DFT results

Compound; Symmetry; Theory; Volume [Å^3/atom]
Hg4BeS5; I-4; r²SCAN+rVV10; 22.7